Calculated properties

According to DFT-LDA, MnTeS2 (space group R-3m) has a density of states N(E) averaged over approximately EF ± 0.2 eV of 0.657 states/eV per atom, a ⟨vF⟩ of 3.889 10⁵ m/s, a spin polarisation of the electronic states near the Fermi level of -52.06 %, a highest spin moment of any atom of 1.859 Bohr magnetons, a magnetocrystalline anisotropy energy density (positive for an easy axis) of -1.486 MJ/m³ and a mL (most magnetic element) of 0.020 Bohr magnetons.